DFT results

Formula & System & Functional & Remark & Result \\
\hline
slab model of the tetragonal ZrO₂ (101) surface (P42/nmc, free-standing, 8 cation layers) & 4 adsorbed H₂O per face per 45 Å² surface unit cell, indices based on a 3.6 × 3.6 × 5.2 Å unit cell & LDA on r²SCAN+rVV10 geometries & the same calculation in r2SCAN+rVV10 missed its lab check & surface formation energy (mean of both faces, relative to the crystal and free H2O at 0 K) -0.6 J m-2; total-energy change on adsorption per H₂O added to the pristine slab (negative if stabilizing) -1.457 eV \\
free-standing (011) slab of monoclinic (P21/c) HfO₂ with 8 cation layers & unpassivated & HSE06 on r²SCAN+rVV10 geometries & not checked against measurements & surface formation energy (mean of both faces) 1.6 J m-2; energy difference E − E_m (m: bulk monoclinic P21/c phase) 468.1 meV per cation; magnitude of the vacuum-level offset between the two faces 0.00 eV \\
unsupported 7-cation-layer (110) slab cleaved from ferroelectric o-Hf₀.₅Zr₀.₅O₂ (Pca21) & c-axis polarization, alternating hafnium and zirconium planes, uncovered surfaces & r²SCAN on r²SCAN+rVV10 geometries & not checked against measurements & surface formation energy (mean of both faces) 1.8 J m-2; energy difference E − E_m (m: bulk monoclinic P21/c phase) 650.2 meV per cation; energy of the parent bulk crystal relative to the bulk monoclinic (P21/c) phase 55.3 meV per cation; magnitude of the vacuum-level offset between the two faces 0.15 eV \\